crystal  functional  remark  result
amorphous In-Zn-O (In:Zn = 2:1)  DD-PBE0  a learned potential made the glass; larger cells give narrower gaps  theoretical band gap with tail states 2.55 eV
amorphous Ga2O3  DD-PBE0  a learned potential made the glass; larger cells give narrower gaps  theoretical band gap with tail states 4.87 eV
amorphous Ga-Zn oxide (Ga:Zn = 1:2)  DD-RSH-CAM (Thomas-Fermi range)  a learned potential made the glass; this method's gaps are too wide, to judge by measurements; larger cells give narrower gaps  theoretical band gap with tail states 4.81 eV
porous organosilicate glass (SiCOH) with two methyl groups to three Si  PBEsol on r2SCAN+rVV10 cells  the glass is a bond-switching model  theoretical E_gap with localized tail states counted 5.65 eV